Computed values

Crystal & Space group & Case & Method & Lattice strain perpendicular to the (0001) planes [%] \\
\hline
ordered Zr$_{0.5}$Ti$_{0.5}$N & R$\bar{3}$m, #166 & under biaxial strain of -1% in the (0001) plane & LDA & 0.870 \\
ScGeSbTe$_4$ & R3m, #160 & under biaxial strain of -1% in the (0001) plane & r²SCAN+rVV10 & 0.982 \\
LaRu$_3$As$_2$ & P6/mmm, #191 & under biaxial strain of -0.8% in the (0001) plane & PBEsol & 0.665 \\
wurtzite indium mononitride & P6$_3$mc, #186 & under biaxial strain of -2.25% in the (0001) plane & PBEsol & 1.760 \\
ordered Sn$_{0.125}$Si$_{0.375}$Ge$_{0.5}$ & P3m1, #156 & under biaxial strain of +1.2% in the (0001) plane & PBE & -0.333 \\
rhombohedral Sb2SSeTe & R3m, no. 160 & (0001)-plane biaxial strain: +1.5% & PBE+D3(BJ) & -1.592 \\
SnSi7 & P3m1 & +2% biaxial strain in the (0001) plane & r2SCAN & -0.647 \\
IrCo & R$\bar{3}$m, #166 & under biaxial strain of +1% in the (0001) plane & PBEsol & -0.488 \\
GaAl3O6 & R3 & +2.4% biaxial strain in the (0001) plane & PBE & -1.228 \\
Li$_4$PCl & R$\bar{3}$m, #166 & under biaxial strain of +1% in the (0001) plane & PBEsol & -0.453 \\
ordered GaTe$_{0.25}$Se$_{0.75}$ & P3m1, #156 & under biaxial strain of -2% in the (0001) plane & PBE+D3(BJ) & 1.040 \\
Fe2Co7Ni & P3m1 & +3% biaxial strain in the (0001) plane & PBE & -1.870 \\
zinc metasilicate & R32, #155 & under biaxial strain of -1% in the (0001) plane & PBEsol & 0.572 \\
ordered AlSe$_{0.5}$S$_{0.5}$ & P3m1, #156 & under biaxial strain of +1.6% in the (0001) plane & PBE+D3(BJ) & -0.876 \\
1T-tantalum(IV) selenide & P$\bar{3}$m1, #164 & under biaxial strain of -2.25% in the (0001) plane & PBE+D3(BJ) & 1.274 \\
NbWS2Te2 & P-6m2 & -1.2% biaxial strain in the (0001) plane & rev-vdW-DF2 & 0.634 \\